Calculated properties

optB88-vdW//rev-vdW-DF2 predicts that cyclic CH₂CH₂CH₂CH₂CH₂CH adsorbed on the Ru(0001) surface (remark: the same calculation in rev-vdW-DF2 missed its lab check) has a reaction energy of formation from gaseous CH₄ and gaseous H₂ of 3.64 eV.

transition-state theory on r2SCAN+rVV10 gives the reaction H* + H* → H2(g) (recombinative desorption) with one atom from each of two neighbouring top atoms that aren't dimerised (GeH-H and GeH-H) on hydrogen-terminated Ge(001)-2×1 surface, in-plane strain −1.5% (positive = tensile) (cell cross-section 2.48 nm² parallel to the surface) (remark: this method missed its lab check on barriers; a lower path may exist) a lg(k/s⁻¹) at 300 °C of -2.7, a lg(k/s⁻¹) at 400 °C of 0.1 and a lg(k/s⁻¹) at 500 °C of 2.1.

r2SCAN on PBEsol geometries gives amorphous OsSi (melt-quenched) (remark: not fully relaxed; a learned potential made the glass) a total DOS per atom at the Fermi energy of 0.38 states/(eV atom) and an energy above the Pm-3m crystal of 0.257 eV/atom.

r2SCAN+rVV10 predicts that vanadium on W's site beside C on S's site in free-standing monolayer 2H-WS2 (remark: not checked against measurements) has a complex binding energy (energy released on pairing) for neutral defects of 0.14 eV.